Simulation summary

compound  space group  system  functional  remark  highest zone-center phonon [cm-1]  measured
Sr2ZrPbO6  No. 38  -  MACE-MPA-0+D3(BJ) (machine-learned potential)  without LO-TO splitting  708  -
magnesium hafnate  No. 160  -  GGA-PBE  without LO-TO splitting  673  -
V3Mn3Pb2  No. 6  -  MACE-MPA-0 (machine-learned potential)  without LO-TO splitting  196  -
trigonal Se  P3221  -4.5% uniaxial strain along [1-100], other dimensions held  PET-OMAD-S+D3(BJ) (machine-learned potential)  without LO-TO splitting  222  unstrained Se (trigonal, P3121): highest zone-centre phonon 237 cm⁻¹ (A1 Raman)